First-principles data

Task: estimate the r²SCAN ΔSCF on r²SCAN+rVV10 geometries result for a C atom (in CH3Zn; bonded to 3 H and Zn) of reacted ZnMe2 (split into CH3Zn (on Ru) and CH3 (on Ru)) on clean Ru(0001) (coverage 0.99 per nm²) (remark: not checked against measurements; other products may be lower; a charge-transfer final state, so the main line may lie higher).
Answer: core-level C 1s binding-energy shift (relative to C bonded to 3 H and Zn in gaseous ZnMe2, after adding the adsorbate-free surface's work function) -1.71 eV and final-state (screening) part of the C 1s shift (relative to C bonded to 3 H and Zn in gaseous ZnMe2, after adding the adsorbate-free surface's work function) -2.16 eV

Task: estimate the r²SCAN+rVV10 result for SF6 adsorbed on Si(100)-(2×1), with one Cl on each dimer atom (coverage 0.85 per nm², intact).
Answer: surface deformation energy 0.00 eV, deformation energy of the adsorbate 0.00 eV, interaction energy of the deformed adsorbate and surface -0.19 eV and E_ads,nl (nonlocal dispersion part of the adsorption energy) -0.15 eV

Task: estimate the B3LYP-D4/C-PCM result for the first transition state in the aqueous cleavage of the Si-O bond of Si(NH2)2(OH)-OSiH3 (a cluster model of silicon oxynitride) by F⁻ (3 further explicit waters, etchant at 1 mol/L, associative path; at this point: Si-F forms).
Answer: interatomic distance r(Si-O) for the bond to the departing group 1.663 Å, magnitude of the imaginary vibrational frequency 132 cm^-1, length of the forming Si–F bond 2.433 Å and angle θ between the incipient bond and the bond to the leaving group (LG) 177 deg

Task: estimate the transition-state theory on HSE06-D3(BJ)//r²SCAN+rVV10 result for the reaction O-H* + Mo(PhEt)2 → O-Mo(PhEt)(PhEt·H)* (Mo(PhEt)2 = bis(ethylbenzene)molybdenum) at a full inhibitor layer of (dimethylamino)trimethylsilane (bound by SiMe3(NMe2) + H* → SiC3H9* + C2H7N; 2.7 per nm²) on amorphous Al2O3 with 7.2 OH per nm² (1.11 nm² cell, gas at 10 Pa) (remark: not checked against measurements; a spectator ligand has slipped on or left its metal; one patch of a glass that a learned potential made; the slab has a lower form; with estimated vibrations).
Answer: lg(k_rev/s⁻¹), T = 250 °C 5.4

Task: estimate the r²SCAN result for a Zn atom (neighbours O at 1.97, 1.99, 2.02, 2.13 and 2.25 Å; nearest metal Zn at 2.94 Å; 4.89 Å from the defect) at interstitial H (charge 0; as H on metal; nearest metals Zn at 1.7 Å, Zn at 1.8 Å, Zn at 3.0 Å, Zn at 3.1 Å and Zn at 3.3 Å) in amorphous GaZnO_x (Ga/Zn = 1/5) (remark: a learned potential made the glass; this form is never the stable one in HSE06).
Answer: N_s↑ − N_s↓ in the atom's PAW sphere -0.002 electrons, p-electron spin moment of the atom within its PAW sphere -0.001 electrons and net spin of d character in the atom's projector augmented-wave sphere 0.011 electrons

Q: What does r²SCAN+rVV10//rev-vdW-DF2 give for SiHN(CH3)2* → N(CH3)2* + SiH* on Si-terminated IrSi(011) (lattice parameters b < a < c) (remark: the same calculation in rev-vdW-DF2 missed its lab check)?
A: The activation energy (E_a) relative to the adsorbed reactant state is 0.78 eV.

Task: estimate the transition-state theory on optB88-vdW//r²SCAN+rVV10 result for the reaction O-H* + HfCp2Cl2 → O-Hf(C5H5)Cl2* + CpH (HfCp2Cl2 = dichlorobis(cyclopentadienyl)hafnium) at a full inhibitor layer of bis(dimethylamino)dimethylsilane (bound by SiMe2(NMe2)2 + H* → SiC4H12N* + C2H7N; 2.1 per nm²) on amorphous SiO2 with 4.1 OH/nm² (1.45 nm² cell, gas at 10 Pa) (remark: not checked against measurements; one patch of a glass that a learned potential made; the slab has a lower form; with estimated vibrations).
Answer: log₁₀ of the net reaction rate per surface site (s⁻¹) at 150 °C, side reactions ignored -17.9, log₁₀ of the net reaction rate per surface site (s⁻¹) at 250 °C, side reactions ignored -15.1 and log₁₀ of the net reaction rate per surface site (s⁻¹) at 350 °C, side reactions ignored -13.1

Task: estimate the optB88-vdW on rev-vdW-DF2 geometries result for an ordered monolayer of the carboxylic acid C13H10O2 (R-COOH → RCOO* + H*, R = biphenyl-4-yl, H* on a surface anion) on anatase-type TiO2 with a clean exposed (101) plane (2.58 molecules per nm², 1 per cell) (remark: not checked against measurements).
Answer: reaction energy per molecule relative to the uncoated surface and gas-phase molecules (negative = favorable) -2.16 eV

Task: estimate the HSE06 ΔSCF on r²SCAN+rVV10 geometries result for a Cl atom (bonded to Ta; Cl-Ta 2.32 Å; one of 2 alike) of intact adsorbed TaCl5 on HfO2(-111) (monoclinic, hydroxylated, 2.3 terminal OH nm⁻² + 2.3 bridging OH nm⁻²) (coverage 0.76 per nm²) (remark: not checked against measurements; a bond of the surface opens).
Answer: Cl 2p3/2 BE relative to that of Cl bound to Ta in TaCl5 vapor (2.32 Å from the adjacent heavy atom) -1.46 eV

Task: estimate the PBEsol on rescaled r²SCAN geometries result for a freestanding [110]-oriented nanowire, 0.49 nm in diameter, of RhAl (rhodium aluminide) [Pm-3m, no. 221] (6 atoms per repeat, as Al3Rh3, 300 K, current along the wire) (remark: not checked against measurements).
Answer: G_ball (ΔE_F = -0.2 eV) 2.90 G₀, G_ball (ΔE_F = -0.1 eV) 1.39 G₀, G_ball (ΔE_F = +0.1 eV) 0.946 G₀ and G_ball (ΔE_F = +0.2 eV) 2.57 G₀

Task: estimate the transition-state theory on r²SCAN+rVV10 result for the reaction O-H* + Ru(C6H6)(chd) → O-Ru(chd)(C6H6·H)* (Ru(C6H6)(chd) = (benzene)(1,3-cyclohexadiene)ruthenium) on W native oxide, modeled as a-WO3 with 4.1 OH/nm² (1.46 nm² cell, gas at 10 Pa) (remark: this method missed its lab check on sticking probabilities; a lower path may exist; one patch of a glass that a learned potential made; with estimated vibrations).
Answer: log10 of the prefactor of the reaction from the adsorbed state in s⁻¹ at 250 °C 12.7 and log10 of the first-order rate constant for reaction of the adsorbed species, in s⁻¹, at 250 °C 2.8

Task: estimate the r²SCAN result for an O atom (bonded to 4 In; 3.28 Å from the defect) at an O vacancy (charge +2; the missing O was bonded to 1 In, 1 Ga and 2 Zn; nearest metals Zn at 2.2 Å, Zn at 2.4 Å, In at 2.4 Å, Ga at 3.0 Å and In at 3.6 Å) in glassy InGaZnO4 (remark: such values missed their lab check; a learned potential made the glass; includes a lasting rearrangement of the glass).
Answer: ¹⁷O NMR quadrupolar coupling parameter C_Q -2.58 MHz and electric field gradient asymmetry parameter 0.37

Q: What does harmonic transition-state theory on r²SCAN+rVV10//rev-vdW-DF2 give for the reaction HCOOH* → COOH* + H* on Rh(111) precovered with 6.0 CO per nm² (1.01 nm² cell) (remark: the same calculation in rev-vdW-DF2 missed its lab check on clean surfaces' barriers; the slab's lower magnetic state isn't used)?
A: The log10 of the forward rate constant in s⁻¹ at 200 °C is 7.6, the log10 of the forward rate constant in s⁻¹ at 300 °C is 8.3, the log10 of the forward rate constant in s⁻¹ at 400 °C is 8.8 and the 300 °C reverse rate constant per site at unit coverages, log10(k/s⁻¹) is 3.8.

Task: estimate the rev-vdW-DF2 result for Al(CH3)ClI/Al3Ta(110) (Al-terminated).
Answer: shortest Al–Ta bond length between adsorbate and surface 2.79 Å, shortest Al_ads–Al_surf distance 2.95 Å, shortest Cl–Al bond length between adsorbate and surface 2.35 Å, shortest I–Al bond length between adsorbate and surface 2.74 Å, intramolecular Al–C bond length of the adsorbed species 1.98 Å and intramolecular C–H bond length of the adsorbed species 1.10 Å

Q: What does HSE06 ΔSCF on r²SCAN geometries give for a Ga atom (with a share of the trapped electrons; neighbours O at 1.88, 1.96 and 2.02 Å; nearest metal Ga at 2.51 Å; 1.89 Å from the defect) at an O vacancy (charge 0; the missing O was bonded to 3 Ga; nearest metals Ga at 1.2 Å, Ga at 1.9 Å, Ga at 2.5 Å, Ga at 3.3 Å and Ga at 3.4 Å) in glassy Ga2O3 (remark: not checked against measurements; a learned potential made the glass; includes a lasting rearrangement of the glass)?
A: The Ga 2p BE shift vs. mean Ga BE of the defect-free film is 0.13 eV.

Q: What does transition-state theory on RPBE//r²SCAN+rVV10 give for the reaction W(CO)5* → W(CO)4* + CO* (further dissociation; following W(CO)6 → W(CO)5* + CO*; the grafted W is bonded to four Mo of the surface) on clean Mo(110) (1.12 nm² cell) (remark: not checked against measurements; the products lie above the transition state)?
A: The log₁₀ of the first-order rate constant for crossing the barrier from an intermediate, in s⁻¹, at 100 °C is 9.2, the log₁₀ of the first-order rate constant for crossing the barrier from an intermediate, in s⁻¹, at 200 °C is 10.0, the log₁₀ of the first-order rate constant for crossing the barrier from an intermediate, in s⁻¹, at 300 °C is 10.6 and the log₁₀ of the first-order rate constant for crossing the barrier from an intermediate, in s⁻¹, at 400 °C is 11.0.

Q: What does LDA give for polar orthorhombic (Pca21) Hf0.5Zr0.5O2 with uncompensated vacancies on 3.12% of the O sites ((001) film at +2% biaxial strain, one quasi-random Hf16Zr16O62 cell, single domain, axis 1 the long one and 3 along the polarization as counted from fluorite) (remark: not checked against measurements)?
A: The elastic constant C44 is 87 GPa, the elastic constant C55 is 87 GPa and the elastic constant C66 is 120 GPa.

Task: estimate the RPBE result for Si DB with Si_2O backbonding near the Al2O3/Si(001) interface (0.6 Å into the Si from interface 1, the upper (001) face of Si against Al2O3, total charge 0, reaction: Si• + H2O → Si-OH + H) (remark: one path at one site in one model; the released atom ends up bonded, not free; an end point may not be fully relaxed; not checked against measurements).
Answer: FS energy referenced to the separated reactants, neutral dangling bond and gas-phase H2O 0.18 eV

Q: What does r²SCAN with semicore states give for a Ga atom (bonded to 4 O at 1.82 to 1.92 Å) in a-InGaZnO (In:Ga:Zn = 2:1:1) (defect-free, quenched sample 2) (remark: such values missed their lab check; a learned potential made the glass; the sign means little, as η is near 1)?
A: The quadrupole interaction constant C_Q of the ⁷¹Ga nucleus is 21.4 MHz.

Task: estimate the RPBE//rev-vdW-DF2 result for dissociation of adsorbed SiFI into SiF* and I* on Si-terminated t-MoSi2(112) (tetragonal).
Answer: activation energy (E_a) relative to the adsorbed reactant state 0.08 eV

Task: estimate the RPBE//r²SCAN+rVV10 result for the etch step *OH + *OH → *O + H2O(g) (H2O forming from OH and a neighbouring OH; once the site has reacted with 2 HCl) on unpassivated MgO(100) surface (1.41 nm² cell) (remark: not checked against measurements; the initial surface may have a lower form).
Answer: reaction energy for infinitely separated products 1.00 eV and reaction energy (to the adsorbed products, before desorption) 1.40 eV

Task: estimate the r²SCAN+rVV10 result for polar o-Hf0.5Zr0.5O2 with 6.25% of the cations replaced by La and 1.56% of the O sites left vacant as compensation ((001) film at +2% biaxial strain, one quasi-random Hf15Zr15La2O63 cell, uniform polarization reversal with oxygen crossing the cation planes, through Pbcm).
Answer: anion switching displacement relative to the cations (mean) 0.734 Å and Z* of an anion averaged over its travel -2.09 e

Q: What does optB88-vdW//rev-vdW-DF2 give for CH3C(CH2)C(CH2)CH2 on CsCl-type RuSi(110) terminated by both Ru and Si (remark: the same calculation in rev-vdW-DF2 missed its lab check)?
A: The E_form using CH4 gas and H2 gas as references is 5.12 eV.

Task: estimate the B3LYP-D4/C-PCM result for the cleavage of the Si–N bond by aqueous F⁻ in the Si(CH3)(NH2)2-NHSiH3 cluster model of SiCN (3 further explicit waters, etchant at 1 mol/L, associative path) (remark: this method missed its lab check; ωB97M-V's Si-N barriers are far below those from measured etch rates).
Answer: Gibbs free energy rise ΔG (25 °C, between the two barrier-defining points of ωB97M-V) 101.4 kJ/mol